First-principles data

formula	system	functional	remark	result
the reaction Mo(acac)2* → Mo(acac)* + acac* on Mo(321)	acac: acetylacetonate	RPBE//rev-vdW-DF2	an earlier saddle may be higher; the top lies below the separated reactants or products	transition-state energy relative to the adsorbed reactant -0.34 eV
the reaction RuCp2* → Ru(Cp)* + (Cp)* on Ru(10-15)	-	r²SCAN+rVV10//rev-vdW-DF2	the same calculation in rev-vdW-DF2 missed its lab check; DFT didn't follow the whole path	transition-state energy relative to the adsorbed reactant 0.02 eV; transition-state energy relative to the gas-phase reactant -3.80 eV